Computed values

Q: What does DFT-r2SCAN give for Ti6Ir2N in C2/m?
A: The Fermi-level density of states is 0.83 per eV per atom.